{"compound": "orthorhombic tin tungsten oxide SnWO₅", "space_group": "Pmc2₁", "system": "+2% equibiaxial strain in (100)", "method": "GGA-PBEsol", "unit cell dimension a [Å]": 3.553, "unit-cell parameter b [Å]": 5.290, "unit-cell parameter c [Å]": 12.80, "calculated density [g/cm³]": 5.281, "mean nearest-neighbour distance [Å]": 1.861, "longest O–neighbour distance in the first coordination sphere [Å]": 2.041}